DFT results

We ran BEEF-vdW on tetragonal RuHf5 (P4/mmm) (remark: doubtful: it includes the strain energy of another functional's geometry) and found that its E_f is -0.21 eV per atom. We ran vdW-DF on monoclinic Sc2AgCuS3Te (Cm) (remark: doubtful: it includes the strain energy of another functional's geometry) and found that its E_f is -1.16 eV per atom. When Ca2Al2Te5 (P-3m1) is calculated with rev-vdW-DF2, the E_f is -0.94 eV per atom. We ran OFR2 on orthorhombic AlGaSc3Sb5 (Imm2) (remark: doubtful: it includes the strain energy of another functional's geometry) and found that its E_f is -0.34 eV per atom.